Calculated properties

Al2Ti5C2N [R-3m, no. 166] / r²SCAN+rVV10 / calculated electronic band gap 0.00 eV
CaBa4Te5 [R-3m, no. 166] / DFT-r2SCAN / E_f -2.06 eV atom⁻¹
Ir5Ni [Cmmm, no. 65], -1% (001) biaxial strain / PET-OMAD-S (machine-learned potential) / average volume per atom 13.4 A^3/atom
TiHfSi2C4 [P3m1, no. 156] / PET-OMat-S (machine-learned potential) / bulk modulus B0 169 GPa
PdCaCl6 [R-3m, no. 166] / HSE06+D3 / calculated Eg^dir 2.312 eV
bismuth manganese trioxide (BiMnO3) [C2/c, no. 15], nonmagnetic calculation / DFT-PBEsol / density of states N(E) averaged over approximately EF ± 0.4 eV 1.041 states/eV per atom / ΔE vs. FM start 1029 meV per Mn atom
lead(II) zirconate (PbZrO3) [Amm2, no. 38], +4.5% [100]/[010] shear strain / DFT-HSE06 / calculated Eg^dir 3.937 eV / harmonic average of the effective mass of holes over crystal directions 0.565 m_0 / energy difference ΔE with respect to the unstrained lattice 6.892 meV/atom / shear stress 3.363 GPa
Hf3SiO [Cmcm, no. 63], at a pressure of 1.5 GPa / PET-MAD-S 1.6 (machine-learned potential) / average volume per atom 15.6 A^3/atom
Sc4ZrAg [P4/mmm] / MACE-MPA-0 (machine-learned potential) / average volume per atom 23.2 A^3/atom
magnesium metagermanate (MgGeO3) [P2_1/m, no. 11], at a pressure of 2 GPa / rev-vdW-DF2 (remark: doubtful) / harmonic average of the effective mass of holes over crystal directions 4.159 m_0
Co2Fe3Mn2 [Cm, no. 8], +1.8% [010]/[001] shear strain / PET-OMat-S (machine-learned potential) / energy difference ΔE with respect to the unstrained lattice 0.815 meV/atom / shear stress 1.297 GPa
W3NbS4Se4 [Imm2, no. 44], uniaxial strain ∥ [001]: +1% / r²SCAN+D3(BJ) / average volume per atom 19.7 A^3/atom
SnHf4C2As [P-6m2, no. 187] / MACE-MPA-0 (machine-learned potential) / average volume per atom 16.6 A^3/atom
Sn2Pb2SeTe3 [I4/mmm] / PET-OMAD-S (machine-learned potential) / average volume per atom 31.2 A^3/atom
AuNb8 [I4/mmm, no. 139], -1% (001) biaxial strain / DFT-r2SCAN / cell length a 9.642 Å / lattice constant c 3.440 Å / ρ 9.764 g/cm3 / mean nearest-neighbour (NN) spacing 2.829 Å / distance from niobium to the closest atom in its first coordination shell 2.809 Å / longest center-to-vertex distance in the Nb coordination polyhedron 3.440 Å
Ge2H12B2N2 [P2_1/c, no. 14] / evGW0@r²SCAN / calculated electronic band gap 6.79 eV